Simulation summary

Formula  Space group  System  Functional  Remark  Result
(110)-oriented cubic RhMoTaTi surface  F-43m  slab thickness = 4.4 Å  HSE06  -  density of electronic states g(E) within roughly 0.2 eV on either side of the Fermi level 0.511 states/eV per atom
(0001)-oriented hexagonal CuPt2 surface  P63/mmc  slab thickness = 13.2 Å  PBEsol+SOC  doubtful  density of electronic states g(E) within roughly 0.2 eV on either side of the Fermi level 1.025 states/eV per atom
Hf2ZrIrN  Cmcm  (110) surface, 9.3 Å film  r2SCAN+rVV10+SOC  -  density of electronic states g(E) within roughly 0.2 eV on either side of the Fermi level 0.694 states/eV per atom
rhombohedral GaAg2Ca  R-3m  -  LDA  -  density of electronic states g(E) within roughly 0.2 eV on either side of the Fermi level 0.384 states/eV per atom; average band velocity magnitude at EF 8.590 10⁵ m/s
(110)-oriented tetragonal AlAuTi surface  I4mm  slab thickness = 10.4 Å  HSE06  -  density of electronic states g(E) within roughly 0.2 eV on either side of the Fermi level 0.518 states/eV per atom
(010)-oriented monoclinic SnCuPd4 surface  C2/m  slab thickness = 12.9 Å  HSE06  doubtful  density of electronic states g(E) within roughly 0.2 eV on either side of the Fermi level 0.287 states/eV per atom
cubic Zn2PtZr  F-43m  -  v2-sregTM  -  density of electronic states g(E) within roughly 0.2 eV on either side of the Fermi level 0.406 states/eV per atom; average band velocity magnitude at EF 3.571 10⁵ m/s
Zr3Fe  Cmcm  (100) surface, 4.9 Å film  PBEsol  -  density of electronic states g(E) within roughly 0.2 eV on either side of the Fermi level 1.175 states/eV per atom; spin polarisation in the vicinity of the Fermi level -23.05 %; largest atomic spin magnetic moment 1.579 μ_B